formula, space group, method, remark, atomic volume [Å³ per atom]
orthorhombic NiLi4N2, Immm, r²SCAN, not the ground state, 12.3